kieserite-type ZnSeO₄·H₂O (at 300 K) was studied in r2SCAN, where its κ_L equals 2.8 W/(m·K), its κ_L (isotopically pure) equals 2.8 W/(m·K), its κ_L at 100 nm grain size equals 2.3 W/(m·K), its thermal diffusivity α (lattice only) equals 1.2 mm²/s and its C_v-weighted anharmonic phonon linewidth as % of frequency equals 3.3.
O₆RhSr₂Zn in P2₁/c (at 300 K) was studied in r2SCAN, where its phonon thermal conductivity along the a axis equals 2.5 W/(m·K), its κ_L,b equals 2.3 W/(m·K) and its c-axis lattice thermal conductivity equals 2.4 W/(m·K).
Within r2SCAN, AgO₂₄P₆Sn₄ in P-1 (at 300 K) is found to have a κ_L of 1.7 W/(m·K), a κ_L (isotopically pure) of 1.7 W/(m·K), a κ_L at 100 nm grain size of 1.5 W/(m·K), a thermal diffusivity α (lattice only) of 0.84 mm²/s and a C_v-weighted anharmonic phonon linewidth as % of frequency of 2.5.
ZnMoO4 in P-1 (at 300 K) was studied in r2SCAN, where its phonon thermal conductivity along the a axis equals 1.6 W/(m·K), its κ_L,b equals 1.4 W/(m·K) and its c-axis lattice thermal conductivity equals 1.4 W/(m·K).